Calculations on an O atom (bonded to 2 In and 2 Zn; to 3 In and 1 Zn without the defect; 3.87 Å from the defect) at an O vacancy (charge +2; the missing O was bonded to 1 In and 3 Zn; nearest metals Zn at 1.9 Å, Zn at 2.1 Å, In at 2.5 Å, Zn at 2.6 Å and Zn at 3.1 Å) in amorphous In-Ga-Zn oxide (In:Ga:Zn = 2:1:3) with DFT (r2SCAN) (remark: not checked against measurements; a learned potential made the glass; without the cell's charged background, about 0.2 eV higher per unit of positive charge; with the core hole its sign may differ) yield an O 1s BE shift (initial state only) vs. mean O BE of the defect-free film of 0.01 eV and an initial-state O 1s core-level shift (CLS) from the same atom's binding energy in the pristine structure of 0.21 eV.
Calculations on an O atom (bonded to 3 Ga; 3.26 Å from the defect) at an O vacancy (charge 0; the missing O was bonded to 3 Ga; nearest metals Ga at 1.4 Å, Ga at 1.9 Å, Ga at 2.3 Å, In at 3.4 Å and Ga at 3.7 Å) in amorphous In-Ga oxide (In:Ga = 1:1) with DFT (r2SCAN) (remark: not checked against measurements; a learned potential made the glass; with the core hole its sign may differ) yield an O 1s BE shift (initial state only) vs. mean O BE of the defect-free film of 0.22 eV and an initial-state O 1s core-level shift (CLS) from the same atom's binding energy in the pristine structure of -0.22 eV.
Calculations on an O atom (bonded to 3 In and 1 Ga; 2.93 Å from the defect) at interstitial H (charge -1; as H on metal; nearest metals In at 1.8 Å, In at 2.1 Å, In at 2.8 Å, Ga at 3.1 Å and In at 3.2 Å) in amorphous In-Ga-Zn oxide (In:Ga:Zn = 2:1:1) with DFT (r2SCAN) (remark: not checked against measurements; a learned potential made the glass; usually not the lowest form at this charge; without the cell's charged background, about 0.2 eV higher per unit of positive charge; with the core hole its sign may differ) yield an O 1s BE shift (initial state only) vs. mean O BE of the defect-free film of -0.13 eV and an initial-state O 1s core-level shift (CLS) from the same atom's binding energy in the pristine structure of -0.03 eV.
With DFT (r2SCAN), we obtain for an O atom (bonded to 3 In; 2.65 Å from the defect) at an O vacancy holding two H (charge +2; as one H on metal and a hydroxyl; the missing O was bonded to 3 In and 1 Zn; nearest metals In at 2.1 Å, In at 2.1 Å, In at 2.6 Å, Zn at 2.9 Å and In at 3.2 Å) in amorphous oxide of In and Zn in the atomic ratio 2:1 (remark: not checked against measurements; a learned potential made the glass; without the cell's charged background, about 0.2 eV higher per unit of positive charge; with the core hole its sign may differ) an O 1s BE shift (initial state only) vs. mean O BE of the defect-free film of 0.24 eV and an initial-state O 1s core-level shift (CLS) from the same atom's binding energy in the pristine structure of 0.16 eV.
With DFT (r2SCAN), we obtain for an O atom (bonded to 1 In and 2 Ga; 3.04 Å from the defect) at an O vacancy holding two H (charge 0; as two H on metals; the missing O was bonded to 1 In and 2 Ga; nearest metals Ga at 2.0 Å, Ga at 2.2 Å, In at 2.7 Å, In at 3.4 Å and In at 3.6 Å) in amorphous oxide with a metal composition of In:Ga:Zn = 3:1:1 (remark: not checked against measurements; a learned potential made the glass; with the core hole its sign may differ) an O 1s BE shift (initial state only) vs. mean O BE of the defect-free film of 0.52 eV and an initial-state O 1s core-level shift (CLS) from the same atom's binding energy in the pristine structure of 0.27 eV.
With DFT (r2SCAN), we obtain for an O atom (bonded to 4 In; 3.99 Å from the defect) at interstitial H (charge +1; as a hydroxyl; nearest metals Zn at 2.2 Å, In at 2.6 Å, In at 2.7 Å, In at 2.7 Å and In at 2.9 Å) in amorphous In-Zn oxide (In:Zn = 1:1) (remark: not checked against measurements; a learned potential made the glass; without the cell's charged background, about 0.2 eV higher per unit of positive charge; with the core hole its sign may differ) an O 1s BE shift (initial state only) vs. mean O BE of the defect-free film of -0.46 eV and an initial-state O 1s core-level shift (CLS) from the same atom's binding energy in the pristine structure of -0.03 eV.
With DFT (r2SCAN), we obtain for an O atom (bonded to 2 In and 2 Ga; 2.69 Å from the defect) at an O vacancy holding two H (charge +2; as one H on metal and a hydroxyl; the missing O was bonded to 3 Ga; nearest metals Ga at 1.9 Å, Ga at 2.2 Å, Ga at 2.3 Å, In at 3.5 Å and Ga at 3.7 Å) in amorphous In-Ga oxide (In:Ga = 1:5) (remark: not checked against measurements; a learned potential made the glass; without the cell's charged background, about 0.2 eV higher per unit of positive charge; with the core hole its sign may differ) an O 1s BE shift (initial state only) vs. mean O BE of the defect-free film of 0.73 eV and an initial-state O 1s core-level shift (CLS) from the same atom's binding energy in the pristine structure of 0.10 eV.
With DFT (r2SCAN), we obtain for an O atom (bonded to 3 In and 1 Zn; 3.53 Å from the defect) at an O vacancy holding two H (charge +2; as one H on metal and a hydroxyl; the missing O was bonded to 3 In and 1 Zn; nearest metals Zn at 1.7 Å, In at 2.0 Å, In at 2.6 Å, In at 3.0 Å and In at 3.6 Å) in amorphous oxide of In and Zn in the atomic ratio 1:3 (remark: not checked against measurements; a learned potential made the glass; without the cell's charged background, about 0.2 eV higher per unit of positive charge; with the core hole its sign may differ) an O 1s BE shift (initial state only) vs. mean O BE of the defect-free film of 0.04 eV and an initial-state O 1s core-level shift (CLS) from the same atom's binding energy in the pristine structure of -0.05 eV.
Calculations on an O atom (bonded to 3 In; 3.13 Å from the defect) at an O vacancy holding one H (charge -1; as H on metal; the missing O was bonded to 4 In; nearest metals In at 1.6 Å, In at 2.0 Å, In at 2.3 Å, In at 2.7 Å and In at 3.8 Å) in amorphous oxide with a metal composition of In:Ga:Zn = 4:1:1 with DFT (r2SCAN) (remark: not checked against measurements; a learned potential made the glass; it may ionize in a larger cell; metals trap two of the electrons, and in HSE06 such forms are almost never as stable as charge +1; without the cell's charged background, about 0.2 eV higher per unit of positive charge; with the core hole its sign may differ) yield an O 1s BE shift (initial state only) vs. mean O BE of the defect-free film of -0.37 eV and an initial-state O 1s core-level shift (CLS) from the same atom's binding energy in the pristine structure of 0.18 eV.
With DFT (r2SCAN), we obtain for an O atom (of a hydroxyl; neighbours Ga at 1.86 Å (which has 5 O), In at 2.16 Å (5 O); H at 1.026 Å; 1.03 Å from the defect) at interstitial H (charge +1; as a hydroxyl; nearest metals In at 2.3 Å, Ga at 2.4 Å, Ga at 2.7 Å, In at 3.0 Å and In at 3.2 Å) in amorphous oxide of In and Ga in the atomic ratio 2:1 (remark: not checked against measurements; a learned potential made the glass; without the cell's charged background, about 0.2 eV higher per unit of positive charge; with the core hole its sign may differ) an O 1s BE shift (initial state only) vs. mean O BE of the defect-free film of 0.54 eV and an initial-state O 1s core-level shift (CLS) from the same atom's binding energy in the pristine structure of 0.88 eV.
Calculations on an O atom (of a hydroxyl; neighbours Zn at 1.99 Å (which has 5 O), Zn at 2.05 Å (4 O); H at 0.969 Å; 0.97 Å from the defect) at interstitial H (charge -1; as a hydroxyl; nearest metals Zn at 2.3 Å, Zn at 2.4 Å, Zn at 2.5 Å, In at 2.5 Å and Zn at 2.8 Å) in amorphous oxide with a metal composition of In:Ga:Zn = 5:1:6 with DFT (r2SCAN) (remark: not checked against measurements; a learned potential made the glass; it may ionize in a larger cell; metals trap two of the electrons, and in HSE06 such forms are almost never as stable as charge +1; without the cell's charged background, about 0.2 eV higher per unit of positive charge; with the core hole its sign may differ) yield an O 1s BE shift (initial state only) vs. mean O BE of the defect-free film of -0.05 eV and an initial-state O 1s core-level shift (CLS) from the same atom's binding energy in the pristine structure of -0.10 eV.
With DFT (r2SCAN), we obtain for an O atom (bonded to 4 In; 3.75 Å from the defect) at an O vacancy holding two H (charge 0; as two H on metals; the missing O was bonded to 2 In and 1 Zn; nearest metals Zn at 2.0 Å, In at 2.2 Å, In at 2.5 Å, Zn at 2.7 Å and In at 3.5 Å) in amorphous In-Zn oxide (In:Zn = 5:1) (remark: not checked against measurements; a learned potential made the glass; includes a lasting rearrangement of the glass; with the core hole its sign may differ) an O 1s BE shift (initial state only) vs. mean O BE of the defect-free film of 0.14 eV and an initial-state O 1s core-level shift (CLS) from the same atom's binding energy in the pristine structure of 0.19 eV.
Calculations on an O atom (bonded to 1 In, 2 Ga and 1 Zn; 3.21 Å from the defect) at an O vacancy (charge 0; the missing O was bonded to 1 In and 2 Zn; nearest metals Zn at 1.6 Å, Zn at 1.6 Å, In at 2.1 Å, Zn at 2.8 Å and In at 3.0 Å) in amorphous oxide with a metal composition of In:Ga:Zn = 1:1:2 with DFT (r2SCAN) (remark: not checked against measurements; a learned potential made the glass; with the core hole its sign may differ) yield an O 1s BE shift (initial state only) vs. mean O BE of the defect-free film of 0.02 eV and an initial-state O 1s core-level shift (CLS) from the same atom's binding energy in the pristine structure of -0.12 eV.
With DFT (r2SCAN), we obtain for an O atom (bonded to 1 In and 4 Zn; 3.07 Å from the defect) at an O vacancy holding one H (charge +1; as H on metal; the missing O was bonded to 2 In and 2 Zn; nearest metals Zn at 1.9 Å, In at 2.1 Å, In at 2.2 Å, Zn at 2.7 Å and Zn at 3.4 Å) in amorphous In-Zn oxide (In:Zn = 1:2) (remark: not checked against measurements; a learned potential made the glass; includes a lasting rearrangement of the glass; without the cell's charged background, about 0.2 eV higher per unit of positive charge; with the core hole its sign may differ) an O 1s BE shift (initial state only) vs. mean O BE of the defect-free film of -0.27 eV and an initial-state O 1s core-level shift (CLS) from the same atom's binding energy in the pristine structure of -0.16 eV.
With DFT (r2SCAN), we obtain for an O atom (bonded to 4 In; 3.71 Å from the defect) at an O vacancy holding one H (charge -1; as H on metal; the missing O was bonded to 3 In; nearest metals In at 1.7 Å, In at 1.9 Å, In at 2.2 Å, In at 3.3 Å and In at 3.7 Å) in am-In₂O₃ (remark: not checked against measurements; a learned potential made the glass; the structure isn't a minimum in HSE06; it may ionize in a larger cell; metals trap two of the electrons, and in HSE06 such forms are almost never as stable as charge +1; without the cell's charged background, about 0.2 eV higher per unit of positive charge; with the core hole its sign may differ) an O 1s BE shift (initial state only) vs. mean O BE of the defect-free film of 0.41 eV and an initial-state O 1s core-level shift (CLS) from the same atom's binding energy in the pristine structure of 0.09 eV.
With DFT (r2SCAN), we obtain for an O atom (bonded to 2 In and 1 Ga; to 3 In and 1 Ga without the defect; 2.73 Å from the defect) at an O vacancy holding two H (charge 0; as two H on metals; the missing O was bonded to 3 In and 1 Ga; nearest metals In at 2.1 Å, Ga at 2.2 Å, In at 2.4 Å, In at 2.4 Å and Ga at 3.7 Å) in amorphous oxide with a metal composition of In:Ga:Zn = 3:2:1 (remark: not checked against measurements; a learned potential made the glass; with the core hole its sign may differ) an O 1s BE shift (initial state only) vs. mean O BE of the defect-free film of -0.25 eV and an initial-state O 1s core-level shift (CLS) from the same atom's binding energy in the pristine structure of -0.43 eV.
With DFT (r2SCAN), we obtain for an O atom (bonded to 3 Ga; 2.76 Å from the defect) at interstitial H (charge +1; as a hydroxyl; nearest metals Ga at 2.4 Å, Zn at 2.5 Å, Zn at 2.6 Å, Zn at 2.8 Å and Ga at 2.9 Å) in amorphous Ga-Zn oxide (Ga:Zn = 1:2) (remark: not checked against measurements; a learned potential made the glass; includes a lasting rearrangement of the glass; without the cell's charged background, about 0.2 eV higher per unit of positive charge; with the core hole its sign may differ) an O 1s BE shift (initial state only) vs. mean O BE of the defect-free film of 0.33 eV and an initial-state O 1s core-level shift (CLS) from the same atom's binding energy in the pristine structure of 0.20 eV.
With DFT (r2SCAN), we obtain for an O atom (bonded to 2 In and 1 Ga; 3.25 Å from the defect) at an O vacancy holding one H (charge +1; as H on metal; the missing O was bonded to 1 In, 1 Ga and 1 Zn; nearest metals In at 1.7 Å, Zn at 2.1 Å, Ga at 2.4 Å, In at 3.2 Å and In at 3.4 Å) in amorphous oxide with a metal composition of In:Ga:Zn = 2:3:1 (remark: not checked against measurements; a learned potential made the glass; includes a lasting rearrangement of the glass; without the cell's charged background, about 0.2 eV higher per unit of positive charge; with the core hole its sign may differ) an O 1s BE shift (initial state only) vs. mean O BE of the defect-free film of -0.21 eV and an initial-state O 1s core-level shift (CLS) from the same atom's binding energy in the pristine structure of -0.24 eV.
With DFT (r2SCAN), we obtain for an O atom (bonded to 1 In and 2 Ga; 2.61 Å from the defect) at interstitial H (charge -1; as H on metal; nearest metals Ga at 1.7 Å, In at 2.1 Å, Ga at 2.5 Å, Ga at 3.1 Å and Ga at 3.4 Å) in amorphous oxide of In and Ga in the atomic ratio 1:2 (remark: not checked against measurements; a learned potential made the glass; usually not the lowest form at this charge; without the cell's charged background, about 0.2 eV higher per unit of positive charge; with the core hole its sign may differ) an O 1s BE shift (initial state only) vs. mean O BE of the defect-free film of 0.05 eV and an initial-state O 1s core-level shift (CLS) from the same atom's binding energy in the pristine structure of -0.17 eV.
Calculations on an O atom (bonded to 1 Ga and 2 Zn; 2.93 Å from the defect) at an O vacancy holding two H (charge +2; as one H on metal and a hydroxyl; the missing O was bonded to 1 Ga and 2 Zn; nearest metals Ga at 1.7 Å, Zn at 2.1 Å, Zn at 2.1 Å, Zn at 2.9 Å and Zn at 3.8 Å) in amorphous oxide of Ga and Zn in the atomic ratio 1:1 with DFT (r2SCAN) (remark: not checked against measurements; a learned potential made the glass; without the cell's charged background, about 0.2 eV higher per unit of positive charge; with the core hole its sign may differ) yield an O 1s BE shift (initial state only) vs. mean O BE of the defect-free film of -0.14 eV and an initial-state O 1s core-level shift (CLS) from the same atom's binding energy in the pristine structure of 0.18 eV.
Calculations on an O atom (bonded to 3 In and 1 Ga; 3.49 Å from the defect) at an O vacancy with one H 3.0 Å away (charge -1; as H on metal; the missing O was bonded to 1 In, 1 Ga and 1 Zn; the metals nearest to the vacant site are Zn at 1.6 Å, In at 2.0 Å, Ga at 2.5 Å, Zn at 3.1 Å and Zn at 3.5 Å) in amorphous InGaZnO₄ quenched at 270 K/ps with DFT (r2SCAN) (remark: not checked against measurements; a learned potential made the glass; it may ionize in a larger cell; metals trap two of the electrons, and in HSE06 such forms are almost never as stable as charge +1; includes a lasting rearrangement of the glass; without the cell's charged background, about 0.2 eV higher per unit of positive charge; with the core hole its sign may differ) yield an O 1s BE shift (initial state only) vs. mean O BE of the defect-free film of 0.04 eV and an initial-state O 1s core-level shift (CLS) from the same atom's binding energy in the pristine structure of 0.13 eV.
With DFT (r2SCAN), we obtain for an O atom (of a hydroxyl; neighbours Ga at 1.87 Å (which has 4 O), Ga at 1.98 Å (5 O); H at 0.983 Å; 0.98 Å from the defect) at interstitial H (charge +1; as a hydroxyl; nearest metals Ga at 2.4 Å, Ga at 2.5 Å, Ga at 2.8 Å, Ga at 3.0 Å and Ga at 3.1 Å) in am-Ga₂O₃ (remark: not checked against measurements; a learned potential made the glass; includes a lasting rearrangement of the glass; without the cell's charged background, about 0.2 eV higher per unit of positive charge; with the core hole its sign may differ) an O 1s BE shift (initial state only) vs. mean O BE of the defect-free film of 0.55 eV and an initial-state O 1s core-level shift (CLS) from the same atom's binding energy in the pristine structure of 0.10 eV.
With DFT (r2SCAN), we obtain for an O atom (bonded to 2 Ga and 1 Zn; 3.97 Å from the defect) at an O vacancy (charge +2; the missing O was bonded to 2 Ga and 2 Zn; nearest metals Ga at 2.2 Å, Ga at 2.4 Å, Zn at 2.5 Å, Zn at 2.8 Å and Ga at 3.4 Å) in amorphous Ga-Zn oxide (Ga:Zn = 5:1) (remark: not checked against measurements; a learned potential made the glass; without the cell's charged background, about 0.2 eV higher per unit of positive charge; with the core hole its sign may differ) an O 1s BE shift (initial state only) vs. mean O BE of the defect-free film of 0.42 eV and an initial-state O 1s core-level shift (CLS) from the same atom's binding energy in the pristine structure of 0.15 eV.
Calculations on an O atom (bonded to 3 Ga; to 1 In and 2 Ga without the defect; 3.26 Å from the defect) at an O vacancy holding one H (charge -1; as H on metal; the missing O was bonded to 1 In, 1 Ga and 1 Zn; nearest metals Ga at 1.7 Å, In at 2.0 Å, Zn at 2.2 Å, Ga at 3.2 Å and Ga at 3.7 Å) in amorphous In-Ga-Zn oxide (In:Ga:Zn = 1:4:1) with DFT (r2SCAN) (remark: not checked against measurements; a learned potential made the glass; metals trap two of the electrons, and in HSE06 such forms are almost never as stable as charge +1; without the cell's charged background, about 0.2 eV higher per unit of positive charge; with the core hole its sign may differ) yield an O 1s BE shift (initial state only) vs. mean O BE of the defect-free film of 0.13 eV and an initial-state O 1s core-level shift (CLS) from the same atom's binding energy in the pristine structure of 0.29 eV.